Crystal & Space group & System & Method & Remark & Result \\
\hline
antifluorite Li₂Se & - & - & RPBE & - & calculated Eg (direct) 3.617 eV \\
Au-Cu-Sn compound Au₅CuSn₆ & R-3, rhombohedral & zinc-on-gold substitution (site 2 of 3), 20% Zn & DFT-PBEsol & - & D(E) averaged from about 0.4 eV below to about 0.4 eV above EF 0.365 states/eV per atom \\
Hf₂CSi & Pmn2₁, orthorhombic & - & r2SCAN+rVV10+SOC & - & D(E) averaged from about 0.2 eV below to about 0.2 eV above EF 0.409 states/eV per atom \\
Se2S7 & P1 & - & PBE+D3(BJ) & doubtful & me* 1.82 mₑ \\